Simulation summary

Crystal & Theory & Remark & Result \\
\hline
a-(Hf$_{0.8}$Zr$_{0.2}$)O$_2$ & r²SCAN+rVV10 & a learned potential made the glass & mass per unit volume 8.575 g/cm³; elastic modulus 149 GPa; ⟨CN_cation⟩ 6.48; mean bond length ⟨d⟩ 2.113 angstrom; per-atom formation energy -3.70 eV per atom \\
amorphous indium magnesium zinc germanium oxide (Mg/(In+Mg+Zn+Ge) = 0.28, Zn/(In+Mg+Zn+Ge) = 0.07, Ge/(In+Mg+Zn+Ge) = 0.05) & r²SCAN+rVV10 & a learned potential made the glass & mass per unit volume 5.878 g/cm³; elastic modulus 118 GPa; ⟨CN_cation⟩ 5.23; mean bond length ⟨d⟩ 2.101 angstrom; per-atom formation energy -2.03 eV per atom \\
amorphous Co-B-Hf alloy (16 at.% B and 6 at.% Hf, balance Co) & r2SCAN meta-GGA & a learned potential made the glass & mass per unit volume 9.207 g/cm³; mean number of nearest neighbours 12.2; mean bond length ⟨d⟩ 2.458 angstrom; per-atom formation energy -0.0185 eV per atom \\
a-Te-Se-Ge-Sb (14 at.% Se, 11 at.% Ge and 10 at.% Sb, balance Te) & r²SCAN+rVV10 & a learned potential made the glass & mass per unit volume 5.432 g/cm³; elastic modulus 18.1 GPa; mean number of nearest neighbours 2.47; mean bond length ⟨d⟩ 2.720 angstrom; per-atom formation energy 0.0221 eV per atom \\
a-(Ga$_{0.5}$In$_{0.5}$)$_2$O$_3$ & r²SCAN+rVV10 & a learned potential made the glass & mass per unit volume 6.069 g/cm³; mean bond length ⟨d⟩ 2.034 angstrom; per-atom formation energy -1.89 eV per atom \\
amorphous Ni68La26Ti6 & r2SCAN meta-GGA & a learned potential made the glass & mass per unit volume 7.738 g/cm³; mean number of nearest neighbours 11.1; mean bond length ⟨d⟩ 2.813 angstrom; per-atom formation energy -0.202 eV per atom \\
a-SbS$_3$ & r²SCAN+rVV10 & a learned potential made the glass & mass per unit volume 3.344 g/cm³; elastic modulus 16.5 GPa; mean bond length ⟨d⟩ 2.364 angstrom; per-atom formation energy -0.0708 eV per atom \\
a-(Al₂O₃)₀.₆₂₆(SiO₂)₀.₃₇₄ & r²SCAN+rVV10 & a learned potential made the glass & mass per unit volume 2.957 g/cm³; elastic modulus 135 GPa; ⟨CN_cation⟩ 4.51; mean bond length ⟨d⟩ 1.779 angstrom; per-atom formation energy -3.14 eV per atom \\
amorphous zirconium lanthanum silicon oxide (La/(Zr+La+Si) = 0.29, Si/(Zr+La+Si) = 0.23) & r²SCAN+rVV10 & a learned potential made the glass & mass per unit volume 5.075 g/cm³; elastic modulus 99.8 GPa; ⟨CN_cation⟩ 6.00; mean bond length ⟨d⟩ 2.182 angstrom; per-atom formation energy -3.56 eV per atom \\
amorphous Al38Hf33Ba29 oxide & r²SCAN+rVV10 & a learned potential made the glass & mass per unit volume 5.877 g/cm³; elastic modulus 84.1 GPa; ⟨CN_cation⟩ 5.68; mean bond length ⟨d⟩ 2.261 angstrom; per-atom formation energy -3.41 eV per atom \\
a-SiYON (24.7 at.% Si, 15.8 at.% Y, 32.8 at.% O and 26.8 at.% N) & r²SCAN+rVV10 & a learned potential made the glass & mass per unit volume 3.872 g/cm³; elastic modulus 132 GPa; ⟨CN_cation⟩ 4.91; mean bond length ⟨d⟩ 2.029 angstrom; per-atom formation energy -2.44 eV per atom \\
a-SiBLaON (23.4 at.% Si, 10.9 at.% B, 6 at.% La, 34.6 at.% O and 25.1 at.% N) & r²SCAN+rVV10 & a learned potential made the glass & mass per unit volume 3.319 g/cm³; elastic modulus 100 GPa; ⟨CN_cation⟩ 4.13; mean bond length ⟨d⟩ 1.852 angstrom; per-atom formation energy -2.16 eV per atom \\
amorphous Ga29Se71 & r²SCAN+rVV10 & a learned potential made the glass & mass per unit volume 4.576 g/cm³; elastic modulus 24.7 GPa; mean number of nearest neighbours 2.86; mean bond length ⟨d⟩ 2.422 angstrom; per-atom formation energy -0.392 eV per atom \\
amorphous In47Al40Zn13 oxide & r²SCAN+rVV10 & a learned potential made the glass & mass per unit volume 5.265 g/cm³; elastic modulus 108 GPa; ⟨CN_cation⟩ 4.89; mean bond length ⟨d⟩ 2.005 angstrom; per-atom formation energy -2.33 eV per atom \\
amorphous Mo-Ti-Si alloy (16 at.% Ti and 12 at.% Si, balance Mo) & r2SCAN meta-GGA & a learned potential made the glass & mass per unit volume 8.455 g/cm³; mean number of nearest neighbours 12.7; mean bond length ⟨d⟩ 2.856 angstrom; per-atom formation energy 0.0576 eV per atom \\
a-Te-Ge-As (24 at.% Ge and 18 at.% As, balance Te) & r²SCAN+rVV10 & a learned potential made the glass & mass per unit volume 5.312 g/cm³; elastic modulus 22.5 GPa; mean number of nearest neighbours 2.70; mean bond length ⟨d⟩ 2.636 angstrom; per-atom formation energy 0.0740 eV per atom \\
a-S-Ge-In (30 at.% Ge and 12 at.% In, balance S) & r²SCAN+rVV10 & a learned potential made the glass & mass per unit volume 3.659 g/cm³; elastic modulus 31.6 GPa; mean number of nearest neighbours 2.94; mean bond length ⟨d⟩ 2.377 angstrom; per-atom formation energy -0.339 eV per atom \\
amorphous Fe-Ni-Ta alloy (12 at.% Ni and 10 at.% Ta, balance Fe) & r2SCAN meta-GGA & a learned potential made the glass & mass per unit volume 9.131 g/cm³; mean number of nearest neighbours 12.7; mean bond length ⟨d⟩ 2.617 angstrom; per-atom formation energy 0.106 eV per atom \\
amorphous silicon aluminum oxide (Al/(Si+Al) = 0.29) & r²SCAN+rVV10 & a learned potential made the glass & mass per unit volume 2.374 g/cm³; elastic modulus 74.1 GPa; ⟨CN_cation⟩ 4.05; mean bond length ⟨d⟩ 1.662 angstrom; per-atom formation energy -3.00 eV per atom \\
amorphous In70Mg17Si13 oxide & r²SCAN+rVV10 & a learned potential made the glass & mass per unit volume 5.856 g/cm³; elastic modulus 105 GPa; ⟨CN_cation⟩ 5.32; mean bond length ⟨d⟩ 2.087 angstrom; per-atom formation energy -2.12 eV per atom \\
amorphous Sb18Ge16P15Te51 & r²SCAN+rVV10 & a learned potential made the glass & mass per unit volume 5.451 g/cm³; elastic modulus 25.6 GPa; mean number of nearest neighbours 2.79; mean bond length ⟨d⟩ 2.715 angstrom; per-atom formation energy 0.0521 eV per atom \\
amorphous titanium zirconium oxide (Ti$_{0.62}$Zr$_{0.38}$O$_2$) & r²SCAN+rVV10 & a learned potential made the glass & mass per unit volume 4.588 g/cm³; elastic modulus 134 GPa; ⟨CN_cation⟩ 6.08; mean bond length ⟨d⟩ 2.027 angstrom; per-atom formation energy -3.44 eV per atom \\
amorphous aluminum niobium oxide (Nb/(Al+Nb) = 0.5) & r²SCAN+rVV10 & a learned potential made the glass & mass per unit volume 3.969 g/cm³; elastic modulus 99.6 GPa; ⟨CN_cation⟩ 5.04; mean bond length ⟨d⟩ 1.893 angstrom; per-atom formation energy -3.00 eV per atom \\
a-Te-Ge-Sb (36 at.% Ge and 27 at.% Sb, balance Te) & r²SCAN+rVV10 & a learned potential made the glass & mass per unit volume 5.668 g/cm³; elastic modulus 31.2 GPa; mean number of nearest neighbours 3.12; mean bond length ⟨d⟩ 2.728 angstrom; per-atom formation energy 0.0871 eV per atom \\
a-Ge-Te-Si (36 at.% Te and 17 at.% Si, balance Ge) & r²SCAN+rVV10 & a learned potential made the glass & mass per unit volume 4.982 g/cm³; elastic modulus 41.4 GPa; mean number of nearest neighbours 3.30; mean bond length ⟨d⟩ 2.548 angstrom; per-atom formation energy 0.103 eV per atom \\
amorphous Si59B24Mg9Al8 oxide & r²SCAN+rVV10 & a learned potential made the glass & mass per unit volume 2.293 g/cm³; elastic modulus 63.4 GPa; ⟨CN_cation⟩ 3.84; mean bond length ⟨d⟩ 1.628 angstrom; per-atom formation energy -2.88 eV per atom \\
amorphous In57Si30W13 oxide & r²SCAN+rVV10 & a learned potential made the glass & mass per unit volume 5.561 g/cm³; elastic modulus 76.8 GPa; ⟨CN_cation⟩ 5.05; mean bond length ⟨d⟩ 1.981 angstrom; per-atom formation energy -2.22 eV per atom \\
amorphous indium magnesium tin tungsten oxide (Mg/(In+Mg+Sn+W) = 0.3, Sn/(In+Mg+Sn+W) = 0.24, W/(In+Mg+Sn+W) = 0.16) & r²SCAN+rVV10 & a learned potential made the glass & mass per unit volume 6.106 g/cm³; elastic modulus 103 GPa; ⟨CN_cation⟩ 5.50; mean bond length ⟨d⟩ 2.058 angstrom; per-atom formation energy -2.16 eV per atom \\
amorphous hafnium lanthanum oxide (La/(Hf+La) = 0.5) & r²SCAN+rVV10 & a learned potential made the glass & mass per unit volume 7.731 g/cm³; elastic modulus 109 GPa; ⟨CN_cation⟩ 6.59; mean bond length ⟨d⟩ 2.308 angstrom; per-atom formation energy -3.77 eV per atom \\
amorphous silicon aluminum lanthanum oxide (Al/(Si+Al+La) = 0.33, La/(Si+Al+La) = 0.26) & a learned potential & - & density (d) 3.627 g/cm³; total atom concentration 70.51 atoms/nm³; ⟨CN_cation⟩ 4.891 \\
amorphous indium germanium gallium oxide (Ge/(In+Ge+Ga) = 0.28, Ga/(In+Ge+Ga) = 0.19) & r²SCAN+rVV10 & a learned potential made the glass & mass per unit volume 5.883 g/cm³; elastic modulus 99.0 GPa; ⟨CN_cation⟩ 5.14; mean bond length ⟨d⟩ 2.027 angstrom; per-atom formation energy -1.81 eV per atom \\
amorphous silicon lanthanum zirconium oxide (La/(Si+La+Zr) = 0.25, Zr/(Si+La+Zr) = 0.23) & r²SCAN+rVV10 & a learned potential made the glass & mass per unit volume 4.168 g/cm³; elastic modulus 80.3 GPa; ⟨CN_cation⟩ 5.25; mean bond length ⟨d⟩ 2.061 angstrom; per-atom formation energy -3.34 eV per atom \\